Zr5S4 (space group I4/m), under an applied pressure of 20 GPa by r²SCAN => volume 17.4 Å³ per atom